[transition-state theory on rev-vdW-DF2//r2SCAN+rVV10] bare Cu(111), reaction RuCp2 → C10H9Ru* + H* (by C-H scission; RuCp2 = bis(cyclopentadienyl)ruthenium) at a full inhibitor layer of acetylacetone (enol) (bound by Hacac → C5H7O2* + ½ H2; 2.7 per nm²), 1.48 nm² cell, gas at 10 Pa (remark: not checked against measurements; the inhibitors move aside, over an unknown barrier; with estimated vibrations): Arrhenius activation energy of the surface reaction starting from the adsorbed state at 250 °C = 1.43 eV, base-10 logarithm of the unimolecular rate constant from the adsorbed state in s⁻¹ at 250 °C = -1.1, log10(k_−1/s⁻¹) for the reverse step at 250 °C = 6.4, log10 of the reactive sticking coefficient at 250 °C = -14.9
[transition-state theory on rev-vdW-DF2//r2SCAN+rVV10] clean TiN(100), reaction [C4H9O3P]H* + RuO4 → [C4H9O3P]ORuO2(OH)* at a full inhibitor layer of butylphosphonic acid (bound by BuPO3H2 → PC4H10O3* + ½ H2; 5.6 per nm²), 10 Pa gas pressure, 1.78 nm² cell (remark: not checked against measurements; an unconfirmed saddle; its electronic state is in doubt; the adsorbed precursor is ionized, so this holds only at about one per cell; with estimated vibrations): Arrhenius activation energy of the surface reaction starting from the adsorbed state at 250 °C = 1.31 eV, base-10 logarithm of the unimolecular rate constant from the adsorbed state in s⁻¹ at 250 °C = -1.8
[transition-state theory on optB88-vdW//r2SCAN+rVV10] amorphous TiO2 with 4.1 OH per nm², carrying the product of O-H* + MoCl5 → O-MoCl4* + HCl, reaction MoCl4* + H2 → MoHCl3* + HCl, 1.46 nm² cell, gas at 10 Pa (remark: not checked against measurements; one patch of a glass that a learned potential made): Arrhenius activation energy of the surface reaction starting from the adsorbed state at 250 °C = 1.25 eV, base-10 logarithm of the unimolecular rate constant from the adsorbed state in s⁻¹ at 250 °C = -0.1, log10(k_−1/s⁻¹) for the reverse step at 250 °C = 12.6, Arrhenius-form activation energy for release of the gaseous product from the surface at 250 °C = 0.52 eV, 250 °C desorption rate constant of the gaseous product, as log10(k/s⁻¹) = 10.5, log10 of the reactive sticking coefficient at 250 °C = -15.3
[transition-state theory on rev-vdW-DF2//r2SCAN+rVV10] dehydrated a-SiO₂ (1.4 free OH nm⁻², strained and exposed Si), reaction BCl3 → BCl2* + Cl*, 10 Pa gas pressure, 1.45 nm² cell (remark: this method missed its lab check on sticking probabilities; one patch of a glass that a learned potential made; the slab has a lower form): Arrhenius activation energy of the surface reaction starting from the adsorbed state at 250 °C = 0.28 eV, base-10 logarithm of the unimolecular rate constant from the adsorbed state in s⁻¹ at 250 °C = 10.3, log10(k_−1/s⁻¹) for the reverse step at 250 °C = -1.3, log10(forward TOF / s⁻¹) at 250 °C, without the back reaction = 1.2
[transition-state theory on r2SCAN+rVV10] NH₂/NH-terminated amorphous Si₃N₄ (4.3 NH₂/nm², 4.3 NH/nm²), reaction N-H* + HfCp(NMe2)3 → N-Hf(C5H5)(NMe2)2* + HNMe2 (HfCp(NMe2)3 = (cyclopentadienyl)tris(dimethylamido)hafnium) at a full inhibitor layer of hexafluoroacetylacetone (enol) (bound by Hhfac + NH2* → C5HO2F6* + NH3; 1.7 per nm²), 10 Pa gas pressure, 1.16 nm² cell (remark: not checked against measurements; an unconfirmed saddle; its edge-sharing tetrahedra may be unusually reactive; one patch of a glass that a learned potential made; the slab has a lower form; with estimated vibrations): Arrhenius activation energy of the surface reaction starting from the adsorbed state at 250 °C = 1.76 eV, lg(A/s⁻¹) for the forward reaction of the adsorbed reactant, T = 250 °C = 11.0, base-10 logarithm of the unimolecular rate constant from the adsorbed state in s⁻¹ at 250 °C = -5.9, log10 of the reactive sticking coefficient at 250 °C = -21.3
[transition-state theory on HSE06-D3(BJ)//r2SCAN+rVV10] amorphous HfO2 with 6.7 OH per nm², reaction Ru(tmm)(CO)3 → Ru(tmm)(CO)2* + CO (Ru(tmm)(CO)3 = tricarbonyl(trimethylenemethane)ruthenium) at a full inhibitor layer of 3-hexyne (bound by hexyne + H* → C6H11*; 2.5 per nm²), less one molecule per cell,, 1.19 nm² cell, gas at 10 Pa (remark: not checked against measurements; one patch of a glass that a learned potential made; with estimated vibrations): Arrhenius activation energy of the surface reaction starting from the adsorbed state at 250 °C = 2.06 eV, base-10 logarithm of the unimolecular rate constant from the adsorbed state in s⁻¹ at 250 °C = -6.6, log10(k_−1/s⁻¹) for the reverse step at 250 °C = 11.7, log10 of the reactive sticking coefficient at 250 °C = -16.6
[transition-state theory on r2SCAN+rVV10] bare (110) face of tungsten, reaction Mo(CO)6 → Mo(CO)5* + CO* at a full inhibitor layer of acetylacetone (enol) (bound by Hacac → C5H7O2* + ½ H2; 2.7 per nm²), less one molecule per cell,, 10 Pa gas pressure, 1.48 nm² cell (remark: not checked against measurements; with estimated vibrations): Arrhenius activation energy of the surface reaction starting from the adsorbed state at 250 °C = 0.55 eV, lg(A/s⁻¹) for the forward reaction of the adsorbed reactant, T = 250 °C = 13.1, base-10 logarithm of the unimolecular rate constant from the adsorbed state in s⁻¹ at 250 °C = 7.8, log10(k_−1/s⁻¹) for the reverse step at 250 °C = 12.5, log10(forward TOF / s⁻¹) at 250 °C, without the back reaction = 4.2
[transition-state theory on r2SCAN+rVV10] a-Al₂O₃ with a surface OH coverage of 7.2 per nm², reaction W(CO)6 → W(CO)5* + CO, 10 Pa gas pressure, 1.11 nm² cell (remark: this method missed its lab check on sticking probabilities; includes a surface proton's move; one patch of a glass that a learned potential made; other bonds change too; the slab has a lower form): Arrhenius activation energy of the surface reaction starting from the adsorbed state at 250 °C = 1.33 eV, lg(A/s⁻¹) for the forward reaction of the adsorbed reactant, T = 250 °C = 12.9, base-10 logarithm of the unimolecular rate constant from the adsorbed state in s⁻¹ at 250 °C = 0.1
[transition-state theory on rev-vdW-DF2//r2SCAN+rVV10] bare (110) face of molybdenum, reaction Ru(tmm)(CO)3 → C7H5O3Ru* + H* (by C-H scission; Ru(tmm)(CO)3 = tricarbonyl(trimethylenemethane)ruthenium) at a full inhibitor layer of ethanol (bound by EtOH → C2H5O* + ½ H2; 5.9 per nm²), less one molecule per cell,, 10 Pa gas pressure, 1.54 nm² cell (remark: not checked against measurements; a lower path may exist; from a constrained structure, not a true saddle; the inhibitors move aside, over an unknown barrier; the reference layer relaxed to a lower form; the top may be a constrained point on the way into the layer; with estimated vibrations): Arrhenius activation energy of the surface reaction starting from the adsorbed state at 250 °C = 1.01 eV, base-10 logarithm of the unimolecular rate constant from the adsorbed state in s⁻¹ at 250 °C = 4.2, log10(k_−1/s⁻¹) for the reverse step at 250 °C = 2.8, log10 of the reactive sticking coefficient at 250 °C = -13.0
[transition-state theory on HSE06-D3(BJ)//r2SCAN+rVV10] amorphous MoO3 with 4.1 OH per nm² (a model of molybdenum's native oxide), reaction O-H* + Ru(C6H6)(chd) → O-Ru(C6H6)(chd·H)* (Ru(C6H6)(chd) = (benzene)(1,3-cyclohexadiene)ruthenium), 1.46 nm² cell, gas at 10 Pa (remark: r2SCAN+rVV10 missed its lab check on sticking probabilities; a lower path may exist; from a constrained structure, not a true saddle; its electronic state is in doubt; one patch of a glass that a learned potential made; with estimated vibrations): Arrhenius activation energy of the surface reaction starting from the adsorbed state at 250 °C = 1.43 eV, base-10 logarithm of the unimolecular rate constant from the adsorbed state in s⁻¹ at 250 °C = -1.2, log10(k_−1/s⁻¹) for the reverse step at 250 °C = -1.6, log10(forward TOF / s⁻¹) at 250 °C, without the back reaction = -1.5
[transition-state theory on r2SCAN+rVV10] bare (0001) face of ruthenium, reaction Hf(MeCp)2Me(OMe) → C14H19HfO* + H* (by C-H scission; Hf(MeCp)2Me(OMe) = methoxo(methyl)bis(methylcyclopentadienyl)hafnium) at a full inhibitor layer of pyridine (bound by pyridine → pyridine*; 2.5 per nm²), less one molecule per cell,, 10 Pa gas pressure, 1.57 nm² cell (remark: not checked against measurements; an unconfirmed saddle; with estimated vibrations): Arrhenius activation energy of the surface reaction starting from the adsorbed state at 250 °C = 0.24 eV, lg(A/s⁻¹) for the forward reaction of the adsorbed reactant, T = 250 °C = 13.1, base-10 logarithm of the unimolecular rate constant from the adsorbed state in s⁻¹ at 250 °C = 10.8, log10(k_−1/s⁻¹) for the reverse step at 250 °C = 4.7, log10 of the reactive sticking coefficient at 250 °C = 0.0
[transition-state theory on ωB97M-V//r2SCAN+rVV10] Si₀.₅Ge₀.₅(100)-(2×1) slab with one H adsorbed on each atom of the surface dimers, reaction Mo(CO)6 → Mo(CO)5* + CO, 10 Pa gas pressure, 1.22 nm² cell (remark: r2SCAN+rVV10 missed its lab check on sticking probabilities; one random arrangement of the alloy): Arrhenius activation energy of the surface reaction starting from the adsorbed state at 250 °C = 1.34 eV, base-10 logarithm of the unimolecular rate constant from the adsorbed state in s⁻¹ at 250 °C = 0.8, log10(k_−1/s⁻¹) for the reverse step at 250 °C = 3.4, log10 of the reactive sticking coefficient at 250 °C = -11.9